compound, space group, case, theory, perpendicular strain ε⊥ along the (001) normal [%]
As2 Ba1 Co1 Fe1, No. 119, (001) in-plane biaxial strain of -2%, GGA-PBE, 2.134